Calculated properties

Calculations on I41/amd Sn(101) on C2/m Nb2Se(001) with r²SCAN+rVV10 yield an interfacial work of separation of 0.976 J m⁻², a shortest nearest-neighbour distance across the interface of 2.96 angstrom and a ΔΦ (Sn relative to Nb$_{2}$Se) of 0.835 eV.

Calculations on Pm-3m SrTiO3(100) on Fd-3m Si(100), fit 4 with r²SCAN+rVV10 yield a shortest nearest-neighbour distance across the interface of 1.70 angstrom and a dipole potential step across the interface of -1.10 eV.

Calculations on Fm-3m Al(111) on I-42m Cu2HgGeS4(103), fit 2 with r²SCAN+rVV10 yield a shortest nearest-neighbour distance across the interface of 2.33 angstrom and a dipole potential step across the interface of -0.757 eV.

Calculations on P-3m1 ZrTe2(0001) on P42/mnm TiO2(101) with r²SCAN+rVV10 (remark: this method failed a lab check: work of separation) yield an interfacial work of separation of 0.293 J m⁻².

Calculations on an orthorhombic V$_{6}$Si$_{5}$(010) contact to rhombohedral RhF$_{3}$(10$\bar{1}$4) with r²SCAN+rVV10 with HSE06 band edges (remark: this method failed a lab check: a barrier's change between two metals on one substrate) yield a φ$_{Bn}$ of 1.79 eV and a φ$_{Bp}$ of 1.41 eV.

Calculations on cubic Ba$_{2}$MgWO$_{6}$(111) on monoclinic AlGa$_{3}$N$_{4}$(010) [wurtzite (11-20)] with r²SCAN+rVV10 with HSE06 band edges yield a valence band offset ΔE$_{v}$ (positive if lower in AlGa$_{3}$N$_{4}$) of -1.11 eV and a conduction band offset ΔE$_{c}$ (positive if lower in AlGa$_{3}$N$_{4}$) of -0.549 eV.

Calculations on the bcc Nb(110)/cubic GaAs(110) interface with r²SCAN+rVV10 (remark: this method failed a lab check: work of separation) yield an interfacial work of separation of 2.59 J m⁻².

With r²SCAN+rVV10, we obtain for the YOBr/antimonene vdW heterojunction an interlayer binding energy of 9.88 meV Å⁻², an interlayer distance of 3.76 angstrom and an interlayer dipole step of -0.125 eV.

With r²SCAN+rVV10 with HSE06 band edges, we obtain for a fcc Al(100) contact to sodalite-type Ca$_{4}$Al$_{6}$O$_{13}$(100) (remark: this method failed a lab check: a barrier's change between two metals on one substrate) a φ$_{Bn}$ of 1.90 eV and a φ$_{Bp}$ of 3.70 eV.

With r²SCAN+rVV10 with HSE06 band edges, we obtain for Fm-3m KF(100) on Fm-3m RbCl(100) a valence band offset ΔE$_{v}$ (positive if lower in RbCl) of -0.864 eV and a conduction band offset ΔE$_{c}$ (positive if lower in RbCl) of 1.24 eV.

Calculations on the a-La$_{0.7}$Al$_{0.3}$O$_{1.5}$/GaN heterojunction with r²SCAN with hybrid band edges (remark: a learned potential made the glass; this method failed a lab check: barrier for electrons) yield a conduction band offset ΔE$_{c}$ (positive if lower in GaN) of 1.71 eV.

Calculations on a film of LiF (100) [Fm3̄m] on LiCoO₂ (101̄4) [R3̄m] with r²SCAN+rVV10 yield an interfacial work of separation of 1.58 J m⁻², a shortest nearest-neighbour distance across the interface of 1.96 angstrom and a dipole potential step across the interface of -0.870 eV.

With r²SCAN+rVV10, we obtain for the tetragonal InBi(001)/cubic TiC(100) interface an interfacial work of separation of 0.515 J m⁻², a shortest nearest-neighbour distance across the interface of 2.43 angstrom and a ΔΦ (InBi relative to TiC) of -0.0753 eV.

Calculations on the tetragonal Zr$_{2}$Ni(101)/hexagonal NiSb(10$\bar{1}$0) interface with r²SCAN+rVV10 yield an interfacial work of separation of 3.07 J m⁻², a shortest nearest-neighbour distance across the interface of 2.53 angstrom and a ΔΦ (Zr$_{2}$Ni relative to NiSb) of -1.15 eV.

With DD-r²SCANH with spin-orbit coupling, we obtain for monazite-type thorium silicate a difference between the lowest direct and fundamental band gaps (E$_{dir}$ − E$_{g}$) in DD-r2SCANH of 0.16 eV.

With HSE06 with r²SCAN's spin-orbit shift, we obtain for LaOBr on SnS2 a calculated band gap E$_{g}$ of SnS$_{2}$ of 2.46 eV and a calculated band gap E$_{g}$ of LaOBr of 5.54 eV.